Crystal, Theory, Change in zero-point energy upon adsorption [eV], net adsorbate charge (Bader partitioning of the electron density) [e], Work function change upon adsorption at one adsorbate per 1.16 nm² [eV], Maximum harmonic vibrational wavenumber of the adsorbate [1/cm]
SiF2I2 surface species on NiSi(010) with Ni and Si in the outermost layer (axis lengths b < a < c), rev-vdW-DF2, 0, 0.01, -0.27, 909